Calculated properties

According to MS1, Li2AlGaTe2Se2 (space group P1) (remark: doubtful: it includes the strain energy of another functional's geometry) has an excess enthalpy over a mechanical mixture of Pc Li2AlGaTe4 and Pc Li2AlGaSe4 of 16.48 meV/atom.